Simulation summary

- TaB2 (P6/mmm, #191), Ag_i diffusion: DFT-r2SCAN μ(Ag) in the lowest-energy state 0 μ_B, defect relaxation volume in the ground state 26.4 Å3, nearest silver-boron separation in the lowest-energy state 2.03 Å, nearest silver-tantalum separation in the lowest-energy state 2.61 Å